DFT results

[DD-r2SCANH] B3N2As [I-4m2], +2.25% uniaxial strain along [110], other dimensions held: calculated energy gap = 1.94 eV
[HSE06] RhPt2Zn4 [I4/mmm, tetragonal]: calculated energy gap = 0.00 eV
[mTASK] Ag4Au2TaNbSe7S [Pm, monoclinic]: calculated energy gap = 1.84 eV
[r2SCAN+rVV10+SOC] Cu2PSe4 [I-42m, tetragonal]: calculated energy gap = 0.00 eV
[r2SCAN+D4] Be2Zn3Se4Te [R3m, rhombohedral], (11-20)-plane biaxial strain: -3%: calculated energy gap = 2.15 eV
[HISS] Mn2FeAl [P4/mmm, tetragonal], in the unit cell of Mn2FeGa (remark: doubtful: it relaxed to a cell whose proportions differ from the given one's by over 8%): calculated energy gap = 0.00 eV
[PBEsol] W3VSi2C6 [P3m1], at 10 GPa: calculated energy gap = 0.00 eV
[HSE06+D3] In2Br4ICl [Cm, monoclinic], in the unit cell of Sc2Br4ICl: calculated energy gap = 3.49 eV
[r2SCAN0] In2Al2As3Sb [Amm2]: calculated energy gap = 1.40 eV
[HSE12s+SOC] Ti3Sn [Pm-3n, cubic]: calculated energy gap = 0.00 eV
[HSE06] NaTlSe2 [R3m]: calculated energy gap = 0.70 eV
[HSEsol] PtAu [P4/nmm, tetragonal], (2,2) superlattice: calculated energy gap = 0.00 eV [experiment: Au0.5Pt0.5 (alloy): band gap = 0 eV (metallic, no gap)]
[PBEsol] Pt, uniaxial strain ∥ [001]: +2%: calculated energy gap = 0.00 eV [experiment: unstrained Pt (Fm-3m): band gap = 0 eV (a metal, no gap)]
[r2SCAN] CuGaSe2 [P-4m2, tetragonal]: calculated energy gap = 0.22 eV [experiment: CuGaSe2 (chalcopyrite, I-42d): band gap = 1.68 eV (300 K)]
[M06-SX] Mo3Cr [Pm-3n, cubic]: calculated energy gap = 0.00 eV
[DD-r2SCANH] ScInAl2N4 [P2/m, monoclinic], P = 2 GPa: calculated energy gap = 3.21 eV